First-principles data

Measurements on ZnS0.5Te0.5 (alloy) find a band gap of 2.36 eV. At the HSE06 level, Zn2STe (space group P3m1) shows a calculated band gap of 1.3 eV.

According to WC, NaTaOH3 (space group P-1) has an atomic volume of 11 Å3/atom.

At the MACE-MPA-0 (machine-learned potential) level, CoPtPdMn (space group Pmmm) (uniaxial [010] strain of -2.4%, laterally clamped) shows a strain energy Es of 6.578 meV atom⁻¹ and a uniaxial stress σ (positive in tension) of -6.321 GPa.

At the PBE+D3(BJ) level, CdI2-type platinum diselenide (uniaxial [1-100] strain of +2.4%, laterally clamped) (remark: without LO-TO splitting) shows a maximum zone-center phonon frequency (no LO-TO splitting) of 213 1/cm.

According to PET-OMat-S (machine-learned potential), In4N2PSb (space group Cm) has an atomic volume of 23 Å3/atom.

According to LDA, MgHgS2 (space group R3m) (-3% (0001) biaxial strain) has a strain energy Es of 13.85 meV atom⁻¹ and an average in-plane normal stress (+ tensile, − compressive) of -3.066 GPa.

Experiment gives TiSi2 (Fddd) a formation enthalpy of -42.9 kcal/mol (298 K). At the PBE level, C54 TiSi2 (space group Fddd) (remark: doubtful: it includes the strain energy of another functional's geometry) shows a heat of formation of -0.5 eV atom⁻¹.

According to PBE, Tl6VNbO8 (space group Amm2) has an atomic volume of 22 Å3/atom.